ZnAlAsSe (R3m) | GGA-PBEsol | hole mass (harmonic mean over directions): 0.234 m_e | shear modulus (Hill average): 34.19 GPa | Young's modulus (Hill average): 87.84 GPa | elastic constant C11: 120.5 GPa | elastic constant C12: 45.24 GPa
ordered CdS0.5Te0.25Se0.25 (#82) | vdW-DF3-opt2 | hole mass (harmonic mean over directions): 0.177 m_e
BaAgF5 (#2) | GGA-PBEsol (remark: doubtful) | hole mass (harmonic mean over directions): 5.269 m_e
ordered Mg0.6Hg0.4Se (#119) | MS1 | hole mass (harmonic mean over directions): 0.385 m_e
K2TeI2Br2 (#69) | GGA-PBEsol | hole mass (harmonic mean over directions): 1.671 m_e | shear modulus (Hill average): 5.07 GPa | Young's modulus (Hill average): 13.18 GPa | highest zone-centre vibration of the computed cell: 162.8 cm⁻¹ | energy of mixing from K2TeI4 and K2TeBr4 in the I4/mmm structure: -4.372 meV/atom | Poisson's ratio (Hill average): 0.299
hafnium trisulfide (#11) | TASK (remark: doubtful) | hole mass (harmonic mean over directions): 0.967 m_e
vanadyl phosphate (#129), two-dimensional structure, 2 ML | rVV10 | hole mass (harmonic mean over directions): 1.594 m_e
ZrO2I2 (#2) | r2SCAN+D3(BJ) | hole mass (harmonic mean over directions): 0.871 m_e
Cd2HgO3 (Cc) | PBEsol+D3 (remark: doubtful) | hole mass (harmonic mean over directions): 1.146 m_e
GeS2 (P42/nmc) | MS2 | hole mass (harmonic mean over directions): 1.175 m_e
NaTaBr6 (#12) | LDA (remark: doubtful) | hole mass (harmonic mean over directions): 2.179 m_e
FrNa2Cu3P2 (R-3m) | GGA-PBEsol | hole mass (harmonic mean over directions): 0.208 m_e
barium indate (#12) | SCAN (remark: doubtful) | hole mass (harmonic mean over directions): 1.424 m_e
Ba2SrSnTe4 (#38) | r²SCAN | hole mass (harmonic mean over directions): 0.598 m_e | energy of mixing from Ba3SnTe4 and Sr3SnTe4 in the Pmm2 structure: 12.09 meV/atom
CuAgZnBr4 (P222) | BLYP+U | hole mass (harmonic mean over directions): 1.017 m_e | energy of mixing from Cu2ZnBr4 and Ag2ZnBr4 in the P-42m structure: 2.032 meV/atom
ordered Ba0.75Sr0.25O2 (#71) | r2SCAN+D3(BJ) | hole mass (harmonic mean over directions): 2.821 m_e